NbSi2 (P6222), dissolved Sc, rich limits set by the pure elements or spontaneous vacancies, ignoring other compounds by RPBE on r2SCAN geometries (remark: the same calculation in r2SCAN missed its lab check; this route is in doubt) -> Nb-rich equilibrium activation enthalpy of diffusion via V_Nb, with its most stable site as the zero of energy 8.11 eV, activation energy for Nb-vacancy-mediated diffusion at equilibrium under Si-rich conditions, referenced to the most stable site 6.53 eV